[r2SCAN on HSE06 geometries] α-Al2O3 (R-3c), vanadium on the aluminum site, charge 0, spin 1, about C3 symmetry, nucleus: V with 6 O at 1.94 to 2.03 Å, part of the defect and with the most spin (remark: transition-metal guests' couplings missed their lab check; the orbital term is left out, and may be large): isotropic part of the ⁵¹V A tensor = -100 MHz, b(⁵¹V) (A∥ = a + 2b) = -32.2 MHz
[r2SCAN on HSE06 geometries] 4H-SiC (P63mc), vanadium (V, which isn't a vacancy) on Si's site next to interstitial H, 4H polytype, charge 0, spin 1, on the quasi-cubic site of Si, about Cs symmetry, nucleus: V with 1 H at 1.74 Å and 5 C at 1.97 to 2.54 Å, part of the defect and with the most spin (remark: transition-metal guests' couplings missed their lab check; the orbital term is left out, and may be large): isotropic part of the ⁵¹V A tensor = -48.1 MHz, b(⁵¹V) (A∥ = a + 2b) = 37.2 MHz
[r2SCAN on HSE06 geometries] c-In2O3, vanadium on the indium site, charge 0, spin 1, on the In site with 6 O at a mean 2.19 Å, about C2 symmetry, nucleus: V with 6 O at 2.02 to 2.15 Å, part of the defect and with the most spin (remark: transition-metal guests' couplings missed their lab check; the orbital term is left out, and may be large): isotropic part of the ⁵¹V A tensor = -98.3 MHz, b(⁵¹V) (A∥ = a + 2b) = 17.9 MHz